Computed values

Crystal	Space group	Case	Functional	Remark	Result
AlAs	-	V_Al-mediated In_Al diffusion, 3- charge state	HSE06 hybrid DFT	-	3D migration energy barrier Em 1.94 eV; energy of the highest saddle point for an impurity jump 1.57 eV
SrCa3O4	Pm-3m	Li on Ca's site	r2SCAN with HSE06 band edges	further charges may be stable	ε(0/1-) − Ev 0.78 eV; Ec − ε(0/1-) 4.25 eV
BiTaO4	Pnna	Ta vacancy	HSE06 hybrid DFT	-	ε(3-/5-) − Ev 2.48 eV; Ec − ε(3-/5-) 1.98 eV
orthorhombic N₆WZr₃(130) surface	No. 36	top layer N, then Zr and N	r2SCAN meta-GGA	-	occupied surface-state level above the bulk VBM 0.52 eV; azimuthally averaged tensile surface stress 0.0 N/m
CuB(S₀.₇₅Se₀.₂₅)₂	No. 122	random alloy	r2SCAN meta-GGA	-	V/N 14.7 Å³/atom
monoclinic F₈La₂Sn	No. 12	point defect V_F[0], site 4i at 0.47 0 0.22, F-rich	r2SCAN meta-GGA	Another defect let the crystal relax to a form that is 4 meV per atom lower, so the crystal is unstable at 0 K	formation energy before relaxation 5.75 eV; total magnetic moment change ΔM 1 Bohr magnetons
orthorhombic ordered Ba₀.₂₅Sr₀.₇₅O(130) surface	No. 65	top layer a half layer of BaSr, then O, from the bulk band edges	HSE06 hybrid DFT	-	EA -0.74 eV
orthorhombic BaIn₄Ir(100) surface	No. 51	top layer In, then BaIrIn	r2SCAN meta-GGA	-	work function Φ 3.72 eV
monoclinic Ge₃Yb₂Zn₃(010) surface	No. 12	top layer Ge3Yb2Zn3, then Ge3Yb2Zn3	r2SCAN meta-GGA	-	surface relaxation Δz of the outer Yb atoms (relative to the slab center, outward positive) -0.08 Å
Pd5GaP	P4/mmm	(100) surface, ending in half a plane of Pd2Ga over Pd3P	r2SCAN meta-GGA	-	azimuthally averaged tensile surface stress 1.2 N/m
fluorite-type CaF₂	-	Wᵢ migration, 2+ charge state	HSE06 hybrid DFT	4 of the search's elastic bands or relaxations gave no result, which could hide a lower path; r2SCAN's barrier changed by -0.58 eV from the smaller supercell to the larger, so it may not be converged in the cell's size; The program warned of excitonic_instability at the lowest form or on the highest hop, so an electronic state may not be the lowest; At the highest saddle the closed shell isn't the lowest electronic state	3D migration energy barrier Em 3.65 eV
CdI2-type Te₂Ti	-	dilute P solute	r2SCAN+rVV10	it replaces Te; with a chemical potential of -0.6 eV for the replaced atom	impurity solution energy relative to its pure element 0.01 eV
beta-Ga₂O₃	No. 12	nearest-neighbor Si_Ga–Ti_Ga pair	r2SCAN meta-GGA	-	association energy (Si_Ga[1+] + Ti_Ga[1+] -> (Si_Ga-Ti_Ga)[2+], isolated defects minus complex) -0.26 eV; association energy (Si_Ga[1+] + Ti_Ga[0] -> (Si_Ga-Ti_Ga)[1+], isolated defects minus complex) 0.02 eV
monoclinic ordered Ba₀.₂₅Sr₀.₂₅Ca₀.₅Te(311̄) surface	No. 10	top layer SrCaTe₂ (out of BaSrCa₂Te₄), then BaSrCa₂Te₄ and, on the other side, top layer BaCaTe₂ (out of BaSrCa₂Te₄), then BaSrCa₂Te₄	r2SCAN+rVV10	-	surface energy γ̄ (mean of top and bottom surfaces) 0.61 J/m²; directionally averaged mean tensile surface stress f 0.4 N/m
orthorhombic SnTi₃(010) surface	-	top layer Sn, then Ti	r2SCAN meta-GGA	-	work function Φ 4.39 eV
HIO3	P212121	(001) surface, ending in O over I, from the bulk band edges	r2SCAN+rVV10	-	E_vac − E_VBM 7.97 eV
rhombohedral CaF₆Mo(0001) surface	No. 148	top layer Ca, then 3 F, from the bulk band edges	HSE06 hybrid DFT	-	EA 5.37 eV
CaIn2O4	Fd-3m	interstitial In	DD-RSH-CAM	further charges may be stable	ε(3+/1+) − Ev 4.19 eV; Ec − ε(3+/1+) 0.75 eV; ε(1+/0) − Ev 4.89 eV; Ec − ε(1+/0) 0.05 eV
SrCaCo(PO4)2	P-1	(001) surface, ending in Co over O	r2SCAN+U	-	E_CBM − ESS (lowest unoccupied surface state) 0.33 eV; azimuthally averaged tensile surface stress 1.3 N/m
LaCo₀.₂₅Ru₀.₇₅Si	No. 129	random alloy	r2SCAN+rVV10	-	average Co–Si bond length 2.36 Å; average Ru–Si bond length 2.41 Å
diamond-cubic C	-	interstitial vanadium diffusion, 1+ charge state	HSE06 hybrid DFT	-	energy barrier for migration in three dimensions 2.99 eV
Ce4NS3Cl3	Cmc21	(010) surface, ending in S over 2 Cl	r2SCAN meta-GGA	-	occupied surface-state level above the bulk VBM 0.20 eV; azimuthally averaged tensile surface stress 0.4 N/m
tetragonal Ge₈Pd₂₁(110) surface	No. 88	top layer Pd₃Ge, then Pd and, on the other side, top layer Pd, then Ge	r2SCAN meta-GGA	-	surface energy γ̄ (mean of top and bottom surfaces) 1.45 J/m²; directionally averaged mean tensile surface stress f 1.8 N/m
α-Si₃Ta₅	-	point defect V_Si[0], site 4a at 0 0 0.25, Si-rich	r2SCAN meta-GGA	-	formation energy before relaxation 3.35 eV; total magnetic moment change ΔM 0.0 Bohr magnetons